Calculations on Mg6In2N [Fm-3m] with HSEsol+SOC yield a density of electronic states g(E) within roughly 0.2 eV on either side of the Fermi level of 0.393 states/eV per atom.